We ran rev-vdW-DF2 on CH3C(O)2CHC(CH3)O adsorbed on Ru(0001) and found that its minimum adsorbate–surface O–Ru distance is 1.95 angstrom, its minimum adsorbate–surface C–Ru distance is 2.19 angstrom, its maximum C-C bond length within the adsorbate is 1.54 angstrom and its longest intra-adsorbate C-O bond length is 1.42 angstrom.